Calculated properties

When the etch step (*O)3Si(CH3) + HF(g) → (*O)3SiF + CH4(g) (HF replacing CH3) on a-SiO2 surface at a coverage of 4.1 Si-CH3 nm⁻² (initial d(Si-O) = 1.61, 1.64, 1.66 Å and d(Si-C) = 1.84 Å at the reacting Si, 1.84 Å bond broken, cell area 1.45 nm²) is calculated with HSE06-D3(BJ)//r²SCAN+rVV10 with a CCSD(T) cluster correction (remark: r2SCAN+rVV10 missed its lab check on barriers; may include the release of crowding strain; one patch of a glass that a learned potential made; one site of one small amorphous model), the activation barrier (from the adsorbed state) is 2.26 eV, the transition-state energy (relative to the separated reactants) is 1.89 eV and the reverse barrier (from the adsorbed products) is 3.68 eV. When a Zn atom (neighbours O at 1.96, 1.96 and 2.15 Å; H at 1.73 Å; nearest metal Zn at 2.63 Å; 1.73 Å from the defect) at an O vacancy holding one H (charge +1; as H on metal; the missing O was bonded to 2 In and 1 Ga; nearest metals Ga at 1.9 Å, In at 2.4 Å, In at 2.9 Å, Zn at 3.3 Å and Zn at 4.0 Å) in amorphous InGaZnO4 of low density (4.75 g/cm³) is calculated with LAK ΔSCF on r²SCAN geometries (remark: not checked against measurements; a learned potential made the glass; without the cell's charged background, about 0.2 eV higher per unit of positive charge), the core-level Zn 2p binding-energy shift (relative to its element's mean in the defect-free film) is 0.61 eV. When Be-doped monoclinic Hf0.5Zr0.5O2 (P21/c) with Be on 3.12% of cation sites and charge-compensating vacancies on 1.56% of O sites (epitaxially strained to the (111) plane of the polar phase at +2% biaxial strain, in its own lowest-energy orientation, single Zr16Hf15BeO63 SQS) is calculated with r²SCAN+rVV10 (remark: not checked against measurements), the shortest edge of the pseudocubic cell is 4.954 Å, the middle edge of the pseudocubic cell is 5.119 Å and the longest edge of the pseudocubic cell is 5.316 Å. When the gas-phase dissociative electron attachment e⁻ + Sn(OH)(dmamp) → Sn(dmamp) + OH⁻ (dmamp: 1-dimethylamino-2-methyl-2-propoxo) is calculated with ωB97M-V//ωB97X-D3(BJ) (remark: not checked against measurements), the thermochemical threshold energy at 0 K is 2.50 eV. When an O atom (bonded to 3 Ga; 3.95 Å from the defect) at interstitial H (charge -1; as H on metal; nearest metals Ga at 1.5 Å, Ga at 1.9 Å, Ga at 2.9 Å, Ga at 3.2 Å and Ga at 3.3 Å) in amorphous Ga2O3 is calculated with HSE06 on r²SCAN geometries (remark: such values missed their lab check; a learned potential made the glass; usually not the lowest form at this charge), the quadrupole coupling C_Q of ¹⁷O is 6.04 MHz. We ran HISS on regular network O atom close to the interface of amorphous HfO2 on amorphous In2O3 (6.5 Å into the amorphous In2O3 from interface 1, total charge +1, reaction: O-H → H on another O, sought towards the channel's middle) (remark: one path at one site in one model; the reactants have a lower arrangement; not checked against measurements) and found that its forward barrier is 0.60 eV. When a germanium vacancy in argutite (GeO2) (charge 0, spin 1, about Cs symmetry, nucleus: Ge with 6 O at 1.78 to 2.13 Å, 2.83 Å from the atom with the most spin) is calculated with PBEsol on HSE06 geometries (remark: a lower, rearranged state exists; the state is in doubt; the ground state is unsure; the isotropic part lacks core polarization), the isotropic ⁷³Ge hyperfine coupling a is -2.80 MHz and the axial ⁷³Ge hyperfine coupling b (A∥ = a + 2b) is -0.61 MHz. When rutile TiO2 with 2 La for Ti and 1 O vacancy in 8 formula units (lowest arrangement found, (001) film at -2% biaxial strain, space group P1) is calculated with DFT-PBEsol (remark: not checked against measurements; the rutile cell is partly reconstructed), the strain energy relative to the stress-free cell is 13.1 meV per formula unit and the mean in-plane stress (positive if tensile) is -2.8 GPa. We ran ωB97M-V//ωB97X-D3(BJ) on the gas-phase dissociative ionization e⁻ + MgCpBr → MgCp + Br⁺ + 2 e⁻ (remark: not checked against measurements) and found that its thermochemical threshold energy at 0 K is 16.01 eV. We ran DFT-PBEsol on polar orthorhombic (Pca21) ZrO2 with Ga on 3.12% of the cation sites and F on 1.56% of the anion sites (no applied stress, one quasirandom Zr31GaO63F supercell, lowest-energy route found for polarity inversion of 32 f.u., path unconstrained) (remark: not checked against measurements) and found that its switching barrier is 33.5 meV per formula unit. We ran rev-vdW-DF2 on the band of the antisymmetric C-H stretch of CH3 bonded to Si (2 modes per cell) at the reacting site after the step SiH3CH3(g) → SiH2CH3* + H* (at the two atoms of one dimer (bare Si and bare Ge)) on bare Si(001) slab with the (2×1) reconstruction (2.4 nm² surface cell) (remark: the product may have lower forms) and found that its harmonic wavenumber (intensity-weighted mean) is 3009 cm-1. When the gas-phase reaction Rh(thd)(C2H4)2 → Rh(thd)(C2H4) + C2H4 (thd: 2,2,6,6-tetramethyl-3,5-heptanedionato) is calculated with a collision-limit estimate on ωB97M-V//PBE0-D3(BJ) (remark: not checked against measurements), the log10 of an upper bound on the high-pressure rate constant in s⁻¹ (200 °C) is 1.3, the log10 of an upper bound on the high-pressure rate constant in s⁻¹ (300 °C) is 4.4 and the log10 of an upper bound on the high-pressure rate constant in s⁻¹ (400 °C) is 6.6. When B2 ScRu (#221) is calculated with DFT-PBEsol (remark: not checked against measurements), the ballistic conductance per area (across the (001) plane) is 1.11 ×10¹⁵ S/m², the ballistic conductance per area (across the (110) plane) is 1.24 ×10¹⁵ S/m², the ballistic conductance per area (across the (111) plane) is 1.28 ×10¹⁵ S/m² and the ballistic conductance per area (mean over all planes) is 1.22 ×10¹⁵ S/m². We ran DFT-HSE06 on an O vacancy near the interface of SiO2 on the polar faces of GaN (1.2 Å into the amorphous SiO2 from interface 1, the Ga face, (0001), of GaN against SiO2, at a site bonded to 1 Ga + 1 Si) (remark: one site in one model; this method missed its lab check) and found that its isotropic Ga-69 hyperfine coupling of the atom with the most spin (charge state +1) is 3402.6 MHz. When the rhodium (211) surface with adsorbed NH2 (supercell area of 1.07 nm²) is calculated with r²SCAN+rVV10//rev-vdW-DF2 (remark: the surface itself rearranges; lies above a mixture of thinner and denser layers in rev-vdW-DF2; the slab's lower magnetic state isn't used), the mean formation energy per adsorbate (13.1 per nm², against NH3(g) and H2(g)) is -0.08 eV. We ran DFT-r2SCAN on N_O in amorphous In-Ga-Zn-O (In:Ga:Zn = 10:1:1) (O site, original bond lengths 2.03 Å (Zn) and 2.13, 2.16, 2.37 Å (In)) (remark: a learned potential made the glass; not checked against measurements, and a related check on crystals missed; the RPA puts such levels lower in energy; one site in one model; includes a lasting rearrangement of the glass) and found that its transition level below conduction band (+1/-1) is 0.31 eV. When AlMe3 adsorbed on bare β-Mo2N(001) (non-dissociative adsorption, θ = 0.69 nm⁻²) is calculated with rev-vdW-DF2 (remark: the same calculation in r2SCAN+rVV10 missed its lab check; counts from the monomer, though the vapour can be largely dimers; the surface is metastable, as it has a lower form), the adsorption energy (negative if bound) is -2.30 eV. We ran r²SCAN+rVV10 on clean monoclinic ZrO2(-111) substrate after H2O adsorption (non-dissociative adsorption, θ = 0.75 nm⁻²) (remark: at best metastable, as a reacted form is lower in r2SCAN+rVV10) and found that its shortest bond from adsorbate O to surface Zr is 2.26 Å, its shortest hydrogen bond (O-H···O, from the adsorbate's H to the acceptor) is 1.51 Å and its largest change in O-H bond length on adsorption is 0.079 Å. When the dissociative attachment process e + AsF2Br → Br⁻ + AsF2 in the gas phase is calculated with ωB97M-V//ωB97X-D3(BJ) (remark: not checked against measurements), the thermochemical threshold energy at 0 K is -0.46 eV. When the etch step *MoOCl2 + *Cl → MoOCl3(g) (the Mo is an adatom, and takes Cl from the terrace) on Mo(110) at a terrace loading of 3.6 Cl/nm² (1.12 nm² supercell) is calculated with RPBE//r²SCAN+rVV10 (remark: not checked against measurements; the open-shell product is less sure; the product is barely a minimum), the desorption energy of the gaseous product is 2.48 eV. When an adsorbed layer of NH2 on Si-terminated C54-TiSi2(111) (supercell area of 1.36 nm²) is calculated with rev-vdW-DF2, the work function (0.7 per nm²) is 4.30 eV and the mean Bader charge per adsorbate (0.7 per nm²) is -0.73 e. We ran PBE0-D3(BJ)//ωB97X-D3(BJ) on the gas-phase ion-pair formation e⁻ + SeH(SMe) → SeH⁻ + SMe⁺ + e⁻ (remark: not checked against measurements) and found that its thermochemical threshold energy at 0 K is 9.39 eV. When SiCl4 adsorbed on fluorinated monoclinic HfO2(001), with 7.6 bridging F per nm² (coverage 0.95 per nm², reacted: split into SiCl3 (on Hf and O) and Cl (on Hf), 1 Si-Cl bond opened) is calculated with ωB97M-V//r²SCAN+rVV10 (remark: not checked against measurements; one of several forms of this termination; the surface is metastable, as it has a lower form; other products may be lower), the reactive adsorption energy from the gas (negative if exothermic) is -1.83 eV. We ran RPBE//r²SCAN+rVV10 on the ligand transfer F* + TiCl4 → Cl* + TiFCl3, which hands Cl to a top Al atom (originally bonded to 5 F) on α-AlF3(01-12) at its fivefold site (1.92 nm² cell) (remark: r2SCAN+rVV10 missed its lab check on barriers; a higher saddle may lie on the way; a lower path may exist; the ligand ends on another atom; the saddle may be that of another motion) and found that its overall barrier (largest rise from any state to a later one, desorption included) is 1.22 eV. We ran rev-vdW-DF2 on r²SCAN+rVV10 geometries on single Cs atom on S-deficient freestanding monolayer 1H-WS2, one S atom removed from the top surface (remark: not checked against measurements) and found that its barrier to pass through the sheet from where it lands (from above) is 13.05 eV and its barrier to pass through the sheet from where it lands (from below) is 12.64 eV. We ran harmonic transition-state theory on optB88-vdW//rev-vdW-DF2 on the reaction Ta((CH3)3CN)(NH2)* → Ta((CH3)3CN)* + NH2* on N-terminated ε-TaN(10-11) (remark: the same calculation in rev-vdW-DF2 missed its lab check on barriers) and found that its log10 of the forward rate constant in s⁻¹ (200 °C) is 3.1, its log10 of the forward rate constant in s⁻¹ (300 °C) is 4.9, its log10 of the forward rate constant in s⁻¹ (400 °C) is 6.1 and its log10 of the backward rate constant in s⁻¹ (300 °C, per site at unit coverages) is 7.1. When WAl4 (Cm) is calculated with optB88-vdW//rev-vdW-DF2, the formation energy is -0.17 eV per atom. We ran r²SCAN + spin-orbit coupling on hexagonal LuPdAl (#189) (remark: not checked against measurements; the lattice has imaginary phonons at 295 K in one or more functionals) and found that its ballistic conductance per area (across the (0001) plane) is 0.735 ×10¹⁵ S/m², its ballistic conductance per area (across the (10-10) plane) is 0.432 ×10¹⁵ S/m², its ballistic conductance per area (across the (11-20) plane) is 0.439 ×10¹⁵ S/m², its ballistic conductance per area (across the (10-11) plane) is 0.731 ×10¹⁵ S/m² and its ballistic conductance per area (mean over all planes) is 0.601 ×10¹⁵ S/m². When one Cr atom on free-standing graphene with a four-atom vacancy (one C plus its three nearest neighbours removed) whose 6 rim atoms each carry one H is calculated with HSE06+rVV10 on r²SCAN+rVV10 geometries (remark: not checked against measurements; a lower path may be missing; may not be converged; leaving the opening costs more), the barrier to pass through the sheet from where it lands is 0.35 eV. When C on Al's site in wurtzite AlN (P63mc) (charge -2, spin 1/2, about Cs symmetry, nucleus: Al with 4 N at 1.89 to 1.98 Å and 1 C at 2.13 Å, 2.13 Å from the atom with the most spin, mean of 2 alike) is calculated with DFT-HSE06 (remark: this charge is never the stable one), the quadrupole coupling eQVzz/h of ²⁷Al is -2.60 MHz, the field-gradient asymmetry η is 0.67, the net spin on the atom (in its Voronoi cell) is 0.013 electrons, the net s spin on the atom (in its PAW sphere) is -0.001 electrons, the net p spin on the atom (in its PAW sphere) is 0.003 electrons and the net d spin on the atom (in its PAW sphere) is 0.005 electrons. When the reaction Mo(cht)(CO)3 → Mo(cht)(CO)2* + CO* (Mo(cht)(CO)3 = tricarbonyl(cycloheptatriene)molybdenum) on bare Pt(111) (1.07 nm² cell, gas at 10 Pa) is calculated with transition-state theory on optB88-vdW//r²SCAN+rVV10 (remark: r2SCAN+rVV10 missed its lab check on sticking probabilities; a lower, reacted state exists; crowded by its periodic images; its electronic state is in doubt; the adsorbed molecule has a nearly broken bond), the log10 of the rate constant of the reaction from the adsorbed state in s⁻¹ (250 °C) is 8.1. When Cl_O in amorphous In-Ga-Zn-O (In:Ga:Zn = 1:1:2) (averaged over sites) is calculated with HISS (remark: a learned potential made the glass; not checked against measurements; the sites that gave a value needn't be typical), the reaction energy of filling the O vacancy (negative if favourable) (from ½Cl2, charge 0 when empty and +1 when filled, Fermi level at the conduction band minimum) is -1.52 eV.